1. HfNb2Mo (space group P4/mmm), (110) surface, 6.8 Å film: r2SCAN+SOC work function 4.5 eV
2. SbS2 (space group C2/m), sheet, 2 monolayers: HISS (remark: doubtful) ionization potential 5.9 eV
3. BaAgSn(100) surface (space group P4/nmm), film 12.2 angstroms in thickness: PBEsol+SOC surface energy 0.6 J/m²
4. Ti3WAl2 (space group P4/mmm), Mo substituting for W, 1 in 4: PET-OMat-S (machine-learned potential) substitution energy -0.2 eV
5. Hf3Zr3GaBi2 (space group P-62m): PET-MAD-S 1.6 (machine-learned potential) bulk modulus 101 GPa
6. Pb4Sn2S5Se (space group Pm), As substituting for S (site 1 of 5), 1 in 20: rVV10 (remark: doubtful) substitution energy 1.6 eV
7. Ag2Zn4AlGaSe8 (space group Amm2): r2SCAN+D3(BJ) mean electron mass 0.12 electron masses
8. ZrTi2N4 (space group Cmcm): optB88-vdW density of states within about 0.4 eV of the Fermi level 0.096 states/eV per atom
9. CsK4CuBi2 (space group R-3m): r2SCANh computed band gap 1.1 eV
10. Co7CuAg2 (space group Amm2): PBEsol+DMFT largest lasting moment of a d shell in the paramagnet 1.170 μB, largest instantaneous moment of a d shell 1.729 μB, mass enhancement of the quasiparticles 2.834
11. BaCaN4 (space group C2), neutral vacancy on the calcium sublattice, 24-atom cell, μ_i = μ_i(pure element): PET-MAD-S 1.6 (machine-learned potential) defect formation energy 2.8 eV
12. Cd2OSe(110) surface (space group I-42d), film 3.9 angstroms in thickness: r2SCAN+D4 ionization potential 6.1 eV